In8P7N (#156) was studied in GGA-PBEsol, where its energy of mixing ΔE_mix (reference states: InN and InP, both in space group P63mc) equals 44.23 meV/atom.
Within SCAN, In2PN (#26) (remark: doubtful: it includes the strain energy of another functional's geometry) is found to have an energy of mixing ΔE_mix (reference states: InN and InP, both in space group P63mc) of 104.5 meV/atom.